Simulation summary

Cs2LiO4P (space group Cmc2_1) by HSE → calculated band gap 6.30 eV
O6Rb3SbTh (space group R-3c) by r²SCAN → density 5.52 g/cm³, energy above competing phases 147 meV/atom, cohesive energy 4.75 eV/atom
cesium iridium antimonide (Cs2Ir3Sb3) (space group P6_3/mcm), face: (0 0 1) by r2SCAN+rVV10, with faces that a learned potential relaxed and DFT didn't → formation energy of a 5 nm particle, from slabs that a learned potential relaxed and DFT didn't 0.071 eV per atom
(114)-oriented ordered Hf0.5Zr0.5O2 surface (space group I4_1/a) by r²SCAN → ionization energy 7.20 eV
europium nickel nitride (Eu2NiN) (space group Cmcm) by r²SCAN → formation energy -0.60 eV/atom
scandium tantalum carbide (ScTa2C3) (space group Immm), (010) face, slab: large by the study of adsorption in BEEF-vdW (on RPBE's structures) → spread of the adsorption energy of H over BEEF-vdW's ensemble 0.08 eV
SnSiI8 (space group P213), (302) surface by r2SCAN+rVV10 → surface energy 0.12 J/m2
lithium lanthanum aluminum selenide (LiLa6Al3Se14) (space group P3) by HSE → calculated band gap 2.80 eV
iron cobalt gallium telluride (Fe18CoGa4Te4) (space group P4/mmm) by r²SCAN → net magnetic moment 1.89 μB/atom
yttrium hafnium tantalum nitride (YHf2Ta6N10) (space group Pm) by GGA-PBEsol → shear modulus 159 GPa, Young's modulus 397 GPa
zirconium tungsten carbide (Zr3WC4) (space group P6_3/mmc) by r²SCAN → formation energy -0.77 eV/atom
UTaN3 (space group Pnma) by r²SCAN → formation energy -1.49 eV/atom